DFT results

MoSi2-type AlAu2 [I4/mmm] was studied in AM05 (remark: without LO-TO splitting), where its highest Γ-point phonon frequency equals 219 cm-1.